1. monoclinic RbMoBr$_{3}$ [C2/c, monoclinic]: r2SCAN+U+rVV10 formation energy from the elements -1.20 eV atom⁻¹
2. orthorhombic SrLaTcN$_{4}$ [Pnma, orthorhombic]: r2SCAN+rVV10 volume 15.6 Å^3/atom